MACE-MPA-0+D3(BJ) (machine-learned potential) predicts that Ga3AsSb2 (space group No. 119) (+1.2% uniaxial strain parallel to [001]) has a lowest q = 0 optical phonon frequency ν_opt (minus sign if imaginary) of 53.70 cm⁻¹. DFT (PBEsol) predicts that LaYGa2O6 (space group No. 225) has a harmonic average of the effective mass of holes over crystal directions of 0.794 m_0.